{"compound": "triclinic KVH2Cl8", "space_group": "P-1", "method": "r2SCAN+rVV10", "average QTAIM charge of K [e]": 0.89, "average QTAIM charge of V [e]": 2.01, "average QTAIM charge of H [e]": 0.37, "average QTAIM charge of Cl [e]": -0.45}
{"compound": "monoclinic Cs2Hg2ThS5", "space_group": "P2/c", "method": "r2SCAN+rVV10", "average QTAIM charge of Cs [e]": 0.82, "average QTAIM charge of Hg [e]": 0.49, "average QTAIM charge of Th [e]": 2.37, "average QTAIM charge of S [e]": -1.00}
{"compound": "C13H13N3O4", "space_group": "P21", "method": "r2SCAN+rVV10", "average QTAIM charge of C [e]": 0.20, "average QTAIM charge of H [e]": 0.24, "average QTAIM charge of O [e]": -0.89, "average QTAIM charge of N [e]": -0.71}
{"compound": "orthorhombic DyVB4", "space_group": "Pbam", "method": "r²SCAN", "average QTAIM charge of Dy [e]": 1.63, "average QTAIM charge of V [e]": 1.14, "average QTAIM charge of B [e]": -0.69}
{"compound": "La6CoIrSn2", "space_group": "C2/m", "method": "r²SCAN", "average QTAIM charge of La [e]": 1.23, "average QTAIM charge of Co [e]": -1.52, "average QTAIM charge of Ir [e]": -1.91, "average QTAIM charge of Sn [e]": -1.96}
{"compound": "rhombohedral In3Sn3Se8", "space_group": "R-3m", "method": "r2SCAN+rVV10", "average QTAIM charge of In [e]": 1.16, "average QTAIM charge of Sn [e]": 1.04, "average QTAIM charge of Se [e]": -0.83}
{"compound": "triclinic RhGeF6", "space_group": "P-1", "method": "r²SCAN", "average QTAIM charge of Rh [e]": 1.38, "average QTAIM charge of Ge [e]": 2.80, "average QTAIM charge of F [e]": -0.70}
{"compound": "orthorhombic TiCoAl2", "space_group": "Cmcm", "method": "r²SCAN", "average QTAIM charge of Ti [e]": 1.31, "average QTAIM charge of Co [e]": -3.57, "average QTAIM charge of Al [e]": 1.13}
{"compound": "Sr2MgAg", "space_group": "P4/mmm", "method": "r²SCAN", "average QTAIM charge of Sr [e]": 1.20, "average QTAIM charge of Mg [e]": -0.94, "average QTAIM charge of Ag [e]": -1.46}
{"compound": "Ca2NiGa", "space_group": "R3m", "method": "r2SCAN+rVV10", "average QTAIM charge of Ca [e]": 1.08, "average QTAIM charge of Ni [e]": -1.28, "average QTAIM charge of Ga [e]": -0.88}
{"compound": "Cu2Au4AlSn", "space_group": "R-3m", "method": "r²SCAN", "average QTAIM charge of Cu [e]": 0.34, "average QTAIM charge of Au [e]": -0.85, "average QTAIM charge of Al [e]": 2.00, "average QTAIM charge of Sn [e]": 0.73}
{"compound": "orthorhombic LaF3", "space_group": "Pnma", "method": "r²SCAN", "average QTAIM charge of La [e]": 2.41, "average QTAIM charge of F [e]": -0.80}
{"compound": "monoclinic CsLiSO4", "method": "r²SCAN", "average QTAIM charge of Cs [e]": 0.91, "average QTAIM charge of Li [e]": 0.91, "average QTAIM charge of S [e]": 4.09, "average QTAIM charge of O [e]": -1.48}
{"compound": "orthorhombic Ta5Nb", "space_group": "Cmmm", "method": "r²SCAN", "average QTAIM charge of Ta [e]": -0.03, "average QTAIM charge of Nb [e]": 0.14}
{"compound": "tetragonal SrMgCuGe2", "space_group": "I-4m2", "method": "r²SCAN", "average QTAIM charge of Sr [e]": 1.37, "average QTAIM charge of Mg [e]": 1.54, "average QTAIM charge of Cu [e]": -0.29, "average QTAIM charge of Ge [e]": -1.31}
{"compound": "cubic NbRu2Zn", "space_group": "Fm-3m", "method": "r²SCAN", "average QTAIM charge of Nb [e]": 1.30, "average QTAIM charge of Ru [e]": -0.77, "average QTAIM charge of Zn [e]": 0.24}
{"compound": "cubic Mg2GeO4", "space_group": "Fd-3m", "method": "r²SCAN", "average QTAIM charge of Mg [e]": 1.75, "average QTAIM charge of Ge [e]": 2.46, "average QTAIM charge of O [e]": -1.49}
{"compound": "orthorhombic PdTe4", "space_group": "Pmna", "method": "r2SCAN+rVV10", "average QTAIM charge of Pd [e]": -0.17, "average QTAIM charge of Te [e]": 0.04}
{"compound": "orthorhombic BiCuPdS3", "space_group": "P2_12_12_1", "method": "r²SCAN", "average QTAIM charge of Bi [e]": 1.23, "average QTAIM charge of Cu [e]": 0.57, "average QTAIM charge of Pd [e]": 0.29, "average QTAIM charge of S [e]": -0.69}
{"compound": "monoclinic K2Ni(CO3)(PO4)", "space_group": "P2_1/m", "method": "r2SCAN+U", "average QTAIM charge of K [e]": 0.88, "average QTAIM charge of Ni [e]": 1.50, "average QTAIM charge of C [e]": 2.41, "average QTAIM charge of P [e]": 3.85, "average QTAIM charge of O [e]": -1.36}
{"compound": "monoclinic Ba8Mn8O21", "space_group": "Pm", "method": "r2SCAN+U", "average QTAIM charge of Ba [e]": 1.58, "average QTAIM charge of Mn [e]": 1.76, "average QTAIM charge of O [e]": -1.27}
{"compound": "Y2Pd12As7", "space_group": "P-3", "method": "r²SCAN", "average QTAIM charge of Y [e]": 1.79, "average QTAIM charge of Pd [e]": -0.19, "average QTAIM charge of As [e]": -0.19}
{"compound": "orthorhombic CaCu10In", "space_group": "Pmmm", "method": "r²SCAN", "average QTAIM charge of Ca [e]": 1.40, "average QTAIM charge of Cu [e]": -0.19, "average QTAIM charge of In [e]": 0.53}
{"compound": "triclinic In6Sn8S19", "space_group": "P1", "method": "r²SCAN", "average QTAIM charge of In [e]": 1.43, "average QTAIM charge of Sn [e]": 1.25, "average QTAIM charge of S [e]": -0.98}